Crystal	Space group	Case	Theory	Remark	Highest phonon wavenumber at q = 0 (without LO–TO splitting) [cm^-1]
SiSeS	P2/m, monoclinic	-	r2SCAN+D3(BJ)	without LO-TO splitting	528
Ni5Co	P4/mmm, tetragonal	+1.6% [110] uniaxial strain, lateral dimensions fixed	PBEsol	without LO-TO splitting	290
InNaLi2Cl6	R3, rhombohedral	-	PBEsol	without LO-TO splitting	287
Al4N3P	Pm, monoclinic	-	PBEsol	without LO-TO splitting	718
K3CsFr2Cl6	C2/m, monoclinic	-	PET-MAD-S 1.6+D3(BJ) (machine-learned potential)	without LO-TO splitting	141
Ca4SeTe3	Cmmm, orthorhombic	+1.5% strain applied along the [010] axis	PBEsol	without LO-TO splitting	237
WSn3S6Se2	P3m1, trigonal	-	r2SCAN+rVV10	without LO-TO splitting	371
Ni2Sr2OSe2F2	I4/mmm, tetragonal	12 GPa	r²SCAN	without LO-TO splitting	539
AlBiCl6	P312	-	vdW-DF	without LO-TO splitting	331
Cs2NaRhF6	Fm-3m	+1.5% biaxial strain in the (001) plane	r²SCAN	without LO-TO splitting	507
AuCs4HCl2	P2/m, monoclinic	+0.5% strain applied along the [010] axis	PBEsol	without LO-TO splitting	415
RhIrW2	P4/mmm, tetragonal	-	HSE06	without LO-TO splitting	205
Zn3CdSe4	P-4m2, tetragonal	biaxial ε_∥ = +1.5%, (110) plane	r²SCAN	without LO-TO splitting	229
AuMoTi2	P4/mmm, tetragonal	-	r²SCAN	without LO-TO splitting	308
Zn2Sn4SeTe5	P3m1, trigonal	-	PBEsol	without LO-TO splitting	140
BiNa2Cs	Pmmn, orthorhombic	-0.5% strain applied along the [010] axis	PBEsol	without LO-TO splitting	178